Simulation summary

SrAg2Ga (space group R-3m), -0.8% uniaxial strain along [1-100] / r²SCAN+D3(BJ)-ATM / theoretical band gap: 0.00 eV